At the vdW-DF-cx level, a neutral Ru vacancy (next to 2 Ge, 2 Mo, 4 Ru and 6 Si) in Mo2Ru3Si3Ge2 (P2/m) (30-atom cell) shows a DOS within ~0.4 eV of E_F of 0.585 states/eV per atom.
According to v2-sregTM, the S_N defect (site 3 of 6) in ordered Zr0.5Ti0.5N (P4mm, no. 99) (1/24 substitution) has a DOS within ~0.4 eV of E_F of 0.416 states/eV per atom.
According to DFT (LDA), the Pb_Al defect (next to 6 Al and 6 Mn) in intermetallic MnAl2 (Cmcm, no. 63) (1/24 substitution) (remark: not the ground state) has a DOS within ~0.4 eV of E_F of 0.531 states/eV per atom, a spin polarization near E_F of -32.18 %, a total spin moment m_s of the cell of 24.9 Bohr magnetons and a maximum local spin moment of 2.491 Bohr magnetons.
According to r2SCAN+rVV10, the Cd_Ta defect in TaIrSi (tantalum iridium silicide) (Pnma, no. 62) (1/8 substitution) has a DOS within ~0.4 eV of E_F of 0.340 states/eV per atom.
According to rMS-RPBEl, the C_i⁰ defect in intermetallic Mg4YCu2 (R-3m, no. 166) (28-atom host supercell) has a DOS within ~0.4 eV of E_F of 0.377 states/eV per atom.
According to WC, ordered Zr0.5Ti0.5NbMn4 (P3m1, no. 156) has a DOS within ~0.4 eV of E_F of 1.435 states/eV per atom.
According to r2SCAN-L, intermetallic Au4Ag5InSn2 (P3m1, no. 156) has a DOS within ~0.4 eV of E_F of 0.305 states/eV per atom.
According to r2SCAN+D3(BJ), the N_C defect in niobium gallium carbide MAX phase (P63/mmc, no. 194) (1/8 substitution) has a DOS within ~0.4 eV of E_F of 0.385 states/eV per atom.
According to DFT (r2SCAN), the Vac_Y⁰ defect (14-fold site) in intermetallic Y6FeIn2 (P-62m, no. 189) (27-atom host supercell) has a DOS within ~0.4 eV of E_F of 0.852 states/eV per atom, a spin polarization near E_F of 14.70 %, a total spin moment m_s of the cell of 2.075 Bohr magnetons and a maximum local spin moment of 2.571 Bohr magnetons.
According to r2SCAN-L, CrTiCN (P-1, no. 2) has a DOS within ~0.4 eV of E_F of 0.330 states/eV per atom and a maximum local spin moment of 2.219 Bohr magnetons.
According to DFT (r2SCAN), intermetallic Ce2NiGa10 (I4/mmm, no. 139) has a DOS within ~0.4 eV of E_F of 0.658 states/eV per atom and a maximum local spin moment of 0.959 Bohr magnetons.
According to DFT (r2SCAN), the Cu_Ir⁰ defect in intermetallic MgSc4Ir2Cu (R-3m, no. 166) (32-atom host supercell) has a DOS within ~0.4 eV of E_F of 0.625 states/eV per atom.
According to HSE03, HfZrCN (P3m1) has a DOS within ~0.4 eV of E_F of 0.198 states/eV per atom.
According to BEEF-vdW, I substituting for Te (site 1 of 4) in Hf3S2Te4 (P3m1) (1 in 16) has a DOS within ~0.4 eV of E_F of 0.290 states/eV per atom.
At the rev-vdW-DF2 level, intermetallic Hf2Ir (I4/mcm, no. 140) shows a DOS within ~0.4 eV of E_F of 0.917 states/eV per atom.
At the DFT (PBEsol) level, the As_Ti defect in MoSi2-type Ti2Pd (I4/mmm, no. 139) (1/18 substitution) shows a DOS within ~0.4 eV of E_F of 0.811 states/eV per atom.
At the hybrid DFT (HSE06) level, the Vac_O⁰ defect (next to 2 Ti) in Sr3NbTi2O9 (strontium niobium titanium oxide) (P-3m1, no. 164) (30-atom host supercell) shows a DOS within ~0.4 eV of E_F of 0.206 states/eV per atom.
At the DFT (PBEsol) level, the La_Cu⁰ defect (8-fold site) in intermetallic LaCu4Ga6 (P-6m2, no. 187) (33-atom host supercell) shows a DOS within ~0.4 eV of E_F of 0.332 states/eV per atom.
According to MN15-L, the Na_Ti defect in TiN (titanium nitride) (1/27 substitution) has a DOS within ~0.4 eV of E_F of 0.341 states/eV per atom.
At the DFT (LDA) level, Nb3Au (P4/mmm) shows a DOS within ~0.4 eV of E_F of 0.913 states/eV per atom.
At the DFT (PBEsol) level, BaPd4B (barium palladium boride) (Pnma, no. 62) shows a DOS within ~0.4 eV of E_F of 0.292 states/eV per atom.
According to GFN1-xTB (tight binding), the Vac_Ge⁰ defect (site 1 of 3) in SnGe3Si10 (R3m, no. 160) (42-atom host supercell) has a DOS within ~0.4 eV of E_F of 0.181 states/eV per atom.
According to BLYP, intermetallic Ba3Pd7Ag2 (C2/m, no. 12) has a DOS within ~0.4 eV of E_F of 0.288 states/eV per atom.
According to MS-B86bl, a neutral In-on-Pd antisite (site 1 of 5) in WPd12In3 (P4/mmm) (32-atom cell) has a DOS within ~0.4 eV of E_F of 0.546 states/eV per atom.
According to OFR2, intermetallic Rh5Pt7 (C2/m, no. 12) has a DOS within ~0.4 eV of E_F of 1.593 states/eV per atom.
At the DFT (PBEsol) level, Cu6InSn (P-6m2) shows a DOS within ~0.4 eV of E_F of 0.290 states/eV per atom.
According to BEEF-vdW, the Cr_Cu defect in L12 PdCu3 (Pm-3m, no. 221) (1/24 substitution) has a DOS within ~0.4 eV of E_F of 0.378 states/eV per atom, a spin polarization near E_F of 17.23 %, a total spin moment m_s of the cell of 3.604 Bohr magnetons and a maximum local spin moment of 3.247 Bohr magnetons.
At the hybrid DFT (HSE06) level, the Ta_V defect (9-fold site) in intermetallic V3Al (P4/mmm, no. 123) (x_Ta = 4.17%) shows a DOS within ~0.4 eV of E_F of 0.531 states/eV per atom.
At the AM05 level, the Vac_Hf⁰ defect in Hf2TiGe2 (hafnium titanium germanide) (P4/mbm, no. 127) (30-atom host supercell) shows a DOS within ~0.4 eV of E_F of 0.804 states/eV per atom.
At the hybrid DFT (HSE06) level, SrCaCo4B4 (F222) shows a DOS within ~0.4 eV of E_F of 0.141 states/eV per atom.
At the DFT (PBEsol) level, the Ru_Co defect (next to 10 Co and 2 Pd) in intermetallic Co8Pd (I4/mmm, no. 139) (1/24 substitution) shows a DOS within ~0.4 eV of E_F of 1.167 states/eV per atom, a spin polarization near E_F of -48.36 % and a maximum local spin moment of 1.775 Bohr magnetons.
At the hybrid DFT (HSE06) level, the Si_Sn defect in yuanjiangite (AuSn) (x_Si = 4.17%) (remark: doubtful) shows a DOS within ~0.4 eV of E_F of 0.369 states/eV per atom.